Computed values

1. Cl-covered Si(001)-2×1 with rebonded SB steps, reaction SiH3(g) + Cl* → SiH3Cl(g) (abstraction by a radical) at a surface Si atom that is rebonded to a step, 4.73 nm² cell: rev-vdW-DF2//r²SCAN+rVV10 (remark: r2SCAN+rVV10 missed its lab check on barriers; a barrierless path may exist; an electron probably moves on adsorption; the surface has already gained unpaired spins) ΔE‡ (from the adsorbed state) 0.15 eV
2. amorphous SiO2 with 4.1 OH per nm², etch step (*O)3Si(OH) + H3PO4(g) → (*O)2Si(OH)(OPO(OH)2) + *OH (H3PO4 breaking the Si-O back bond), at the Si that starts bonded to O at 1.59, O at 1.62, O at 1.64 and O at 1.65 Å, whose 1.65 Å bond breaks, 1.45 nm² cell: HSE06-D3(BJ)//r²SCAN+rVV10 (remark: r2SCAN+rVV10 missed its lab check on barriers; a higher saddle may lie on the way; one patch of a glass that a learned potential made; one site of one small amorphous model; the surface is metastable, as it has a lower form) barrier height ΔE‡ above the adsorbed pre-reaction complex 1.19 eV, relative TS energy (separated reactants = 0) -0.32 eV, reverse barrier 1.05 eV